Computed values

Crystal & Symmetry & Case & Method & Remark & Result & expt. \\
\hline
hexagonal Si2Sn & P6/mmm, no. 191 & P = 3 GPa & GFN1-xTB (tight binding) & - & cell volume per atom 16.6 Å^3/atom & - \\
HfTiOs2As2 & Amm2 & - & DFT-PBEsol & doubtful: it includes the strain energy of another functional's geometry & E_form -0.49 eV atom⁻¹ & - \\
γ-O8P2Zn3 & - & - & DFT-PBEsol & - & length of lattice vector a 5.041 Å; lattice parameter b 8.442 Å; lattice constant c 8.674 Å; crystallographic density Dx 4.001 g/cc; ⟨dNN⟩ 1.640 Å; conventional unit cell angle β 119.8 ° & O8P2Zn3 (monoclinic): density = 4 g/cm³ (288 K) \\
rhombohedral nickel monoaluminide & R-3m, no. 166 & initial symmetry C2/m & DFT-PBE & - & aggregate shear-wave velocity VS 3.273 km/s; Debye temperature (elastic) 468.6 K & - \\
orthorhombic AuF4In & Cmmm, no. 65 & - & r2SCAN+D3(BJ)-ATM & - & average electron effective mass 0.55 m_e & - \\
tetragonal N8Si5Zr & I-4, no. 82 & uniaxial [100] strain of +1.6% & DFT-PBE & - & lattice constant c 6.634 Å; crystallographic density Dx 3.818 g/cc; ⟨dNN⟩ 1.766 Å; shortest N–neighbor distance in the first coordination shell 1.709 Å; longest N bond length in the first coordination shell 1.830 Å; mean ε_trans -1.013 % & - \\
tetragonal Cu2FN & P-4m2, no. 115 & P = 15 GPa & r2SCAN+rVV10 & - & cell volume per atom 10.3 Å^3/atom & - \\
β-silver bismuth diselenide & - & - & DFT (LDA) & doubtful: the gap is so narrow that the bands may be crossed or inverted & calculated minimum direct energy gap 0.725 eV & - \\
rhombohedral Nb2NiPtSi2 & R-3m, no. 166 & in the Nb2CoNiSi2 lattice & TPSS & - & N(E) within ~0.2 eV of EF 0.681 states/eV per atom & - \\
chalcopyrite zinc tin antimonide & - & - & BLYP+D3 & doubtful: the differences between the cells may be largely numerical noise or rounding; without LO-TO splitting & maximum zone-center phonon frequency (no LO-TO splitting) 192 cm-1 & - \\
tetragonal Pd5SeZn & P4/mmm, no. 123 & in the Pd5CdSe lattice & DFT-PBE & - & N(E) within ~0.2 eV of EF 0.282 states/eV per atom & - \\
β-Sn3N4 & P63/m & - & DFT (LDA) & - & E_form -0.01 eV atom⁻¹ & - \\
orthorhombic AsGa2Sb & Pmc2_1, no. 26 & uniaxial [100] strain of +2% & DFT-PBE & - & elastic strain energy 2.543 meV atom⁻¹; axial stress under uniaxial loading (tensile positive) 1.559 GPa & - \\
tetragonal AlCdGaSe4 & I-4, no. 82 & - & DFT (r2SCAN) & - & static dielectric constant κ 9.1 & - \\
LaScAl2O6 & I-42m & - & DFT (r2SCAN) & - & directional harmonic mean hole mass ⟨1/mh*⟩⁻¹ 1.063 m_e & - \\
rhombohedral lead(II) carbonate & R3m, no. 160 & - & DFT (r2SCAN) & - & wavenumber of the lowest-lying optical phonon at the Brillouin zone centre (negative if imaginary) 93.97 cm-1 & - \\